A C atom (bonded to 3 H and N; one of 8 alike) of intact adsorbed Zr(NMe2)4 on bare Mo(110) surface (coverage 0.89 per nm²) was studied in r²SCAN+rVV10, where its shortest bond length C-H equals 1.09 Å, its longest bond length C-H equals 1.11 Å, its bond length C-N equals 1.46 Å and its height above the adsorbate-free surface's top heavy atom equals 2.9 Å.
Within r²SCAN+rVV10, a C atom (in C11H24N3Zr, which has no bond to the surface; bonded to 3 H and N; C-N 1.45 Å; one of 5 alike) of reacted ZrCp(NMe2)3 (turned into C11H24N3Zr (with H from the slab, with no bond to the surface)) on 1 ML H(fcc)/Ru(0001) (coverage 0.99 per nm²) (remark: other products may be lower) is found to have a shortest bond length C-H of 1.10 Å, a longest bond length C-H of 1.11 Å and a height above the adsorbate-free surface's top heavy atom of 3.9 Å.
A C atom (in C2H5; bonded to 2 H and C, and to Si of the surface) of reacted AlEt3 (split into C4H10Al (on O) and C2H5 (on Si)) on OH-terminated amorphous SiO2 (4.1 OH nm⁻²) (coverage 0.69 per nm²) was studied in r²SCAN+rVV10 (remark: one small patch, and a learned potential made the glass; the surface is metastable, as it has a lower form; other products may be lower), where its shortest bond length C-H equals 1.09 Å, its longest bond length C-H equals 1.11 Å, its bond length C-C equals 1.52 Å, its bond length C-Si (to the surface) equals 1.85 Å and its height above the adsorbate-free surface's top heavy atom equals -1.9 Å.
A C atom (in C9H24HfN3; bonded to 2 H, N and C; C-N 1.46 Å, C-C 1.52 Å) of the adsorbed product of the step Hf(NEtMe)4 → Hf(NEtMe)3* + NEtMe* on pristine (0001) facet of α-phase Al2O3 (coverage 0.73 per nm²) was studied in r²SCAN+rVV10 (remark: the product may have lower forms), where its shortest bond length C-H equals 1.09 Å, its longest bond length C-H equals 1.10 Å and its height above the adsorbate-free surface's top heavy atom equals 2.8 Å.
A C atom (in C5H13AlO; bonded to 3 H and Al; one of 2 alike) of reacted AlMe2(OiPr) (inserted into a surface Si-Si bond) on Si(100)-(2×1) with the dangling bond of every dimer atom saturated by one H (coverage 0.85 per nm²) was studied in r²SCAN+rVV10 (remark: other products may be lower), where its shortest bond length C-H equals 1.09 Å, its longest bond length C-H equals 1.10 Å, its bond length C-Al equals 1.97 Å and its height above the adsorbate-free surface's top heavy atom equals 3.2 Å.
Within r²SCAN+rVV10, a C atom (in C8H13HfO; bonded to 3 H and Hf, and to Hf of the surface) of the adsorbed product of the step O-H* + Hf(MeCp)2Me(OMe) → O-Hf(MeCp)Me(OMe)* + MeCpH on hydroxylated monoclinic HfO2(-111), with 2.3 terminal OH and 2.3 bridging OH per nm² (coverage 0.76 per nm²) (remark: the product may have lower forms) is found to have a shortest bond length C-H of 1.09 Å, a longest bond length C-H of 1.10 Å, a bond length C-Hf of 2.32 Å, a bond length C-Hf (to the surface) of 2.65 Å and a height above the adsorbate-free surface's top heavy atom of 0.8 Å.
A C atom (in C2H6N; bonded to 3 H and N; one of 2 alike) of the adsorbed product of the step SiMe3(NMe2) → SiMe3* + NMe2* on uncovered (111) face of In2O3 in its bixbyite form (coverage 0.56 per nm²) was studied in r²SCAN+rVV10 (remark: the product may have lower forms), where its shortest bond length C-H equals 1.09 Å, its longest bond length C-H equals 1.10 Å, its bond length C-N equals 1.47 Å and its height above the adsorbate-free surface's top heavy atom equals 1.8 Å.
Within r²SCAN+rVV10, a C atom (in C2H5; bonded to 3 H and C, and to W of the surface) of reacted ZnEt2 (split into C2H5Zn (on W) and C2H5 (on W)) on bare W(110) (coverage 0.88 per nm²) (remark: other products may be lower) is found to have a shortest bond length C-H of 1.09 Å, a longest bond length C-H of 1.15 Å, a bond length C-C of 1.52 Å, a bond length C-W (to the surface) of 2.52 Å and a height above the adsorbate-free surface's top heavy atom of 2.6 Å.